With PET-OMat-S (machine-learned potential), we obtain for a neutral vacant Ge site (Va(Ge)) (site 2 of 3) in Ge3 Si8 Sn3 (R3m, no. 160) (42-atom supercell, referenced to the pure elements) (remark: doubtful: a label or description may not fit the structure that was computed) a formation enthalpy of 1.31 eV. With vdW-DF3-opt2, we obtain for a neutral native N interstitial (N(i)) in Mo4 N5 Ta1 (Amm2, no. 38) (50-atom supercell, referenced to the pure elements) (remark: doubtful: it includes the strain energy of another functional's geometry) a formation enthalpy of 3.95 eV. Calculations on a neutral Sn-on-As antisite (Sn(As)) in ordered Cd0.5Zn0.5SnAs2 (I-4, no. 82) (40-atom supercell, referenced to the pure elements) with r2SCAN yield a formation enthalpy of 1.32 eV. Calculations on a neutral Na vacancy (site 2 of 2) in Na2AcBiSe4 (P2/m) (32-atom cell, from the pure elements) with r2SCAN+SOC (remark: doubtful: it includes the strain energy of another functional's geometry) yield a formation enthalpy of 3.03 eV.